First-principles data

formula & system & method & remark & activation energy E$_a$ (reference: reactants adsorbed separately) [eV] \\
\hline
step in which adsorbed CH2CNC and adsorbed O react to give adsorbed CHCNC and adsorbed OH on Ru(10-15) & - & optB88-vdW//rev-vdW-DF2 & the same calculation in rev-vdW-DF2 missed its lab check & 2.10 \\
reaction Rh(acac)3* + H* → Rh(acac)2* + Hacac* on Rh(111) & Hacac: acetylacetone (enol), acac: acetylacetonate & RPBE//rev-vdW-DF2 & only an estimate, as no saddle converged & 1.60 \\
surface reaction NH$_3$(ads) + Cl(ads) → NH$_2$(ads) + HCl(ads) on Cu(111) & - & optB88-vdW//rev-vdW-DF2 & the same calculation in rev-vdW-DF2 missed its lab check; the top lies below the separated reactants or products & 1.61 \\
surface reaction MoCl$_4$(ads) + Al(ads) → MoCl$_3$(ads) + AlCl(ads) on Mo(111) & - & optB88-vdW//rev-vdW-DF2 & the same calculation in rev-vdW-DF2 missed its lab check; only an estimate, as no saddle converged & 0.65 \\